Computed values

Compound & Symmetry & System & Method & Result \\
\hline
ZnO & - & Zn-site vacancy adjacent to Si on the Zn site (V$_{\mathrm{Zn}}$–Si$_{\mathrm{Zn}}$), charge +1, spin 1/2, about C1 symmetry, nucleus: Zn with 4 O at 1.93 to 2.01 Å, 2.01 Å from the atom with the most spin & HSE & zinc-67 nuclear quadrupole coupling constant (NQCC) 17.1 MHz; quadrupole asymmetry parameter 0.13; atomic spin population (Voronoi partitioning) 0.007 electrons; s contribution to the site's PAW-sphere spin magnetisation -0.004 electrons; l = 1 component of the spin population in the atom's PAW sphere -0.006 electrons; integrated d spin density inside the atomic PAW sphere 0.018 electrons \\
InGaZnO$_4$ & P2/m, no. 10 & Zn-on-Ga antisite defect (Zn$_{\mathrm{Ga}}$), Ga and Zn ordered in rows, charge 0, spin 1/2, about Cs symmetry, nucleus: Zn with 4 O at 1.94 to 1.98 Å, part of the defect, 2.52 Å from the atom with the most spin & PBEsol on HSE06 geometries & zinc-67 nuclear quadrupole coupling constant (NQCC) 8.20 MHz; atomic spin population (Voronoi partitioning) 0.033 electrons \\